First-principles data

1. TiGeO4 (Cmmm, no. 65), (100)-oriented surface: r2SCAN ionization energy 7.8 eV
2. Ti2GeO6 (Pbcn): r2SCAN volumetric mass density 4.95 g/cc, energy relative to competing phases 22 meV per atom, energy of cohesion 6.17 eV per atom
3. RbLaF4 (R-3m, no. 166), element: F, temperature: 800, vacancies: 0: PET-MAD corrected by r²SCAN+U, by classical dynamics (remark: from a line fitted to a curved Arrhenius plot) Arrhenius activation energy of fluorine diffusivity in the pristine bulk crystal from MD simulations using a DFT-corrected machine-learning potential 0.54 eV
4. LiBaSrMg2AlN4 (P21/m, no. 11): r2SCAN ΔH_f -0.9 eV per atom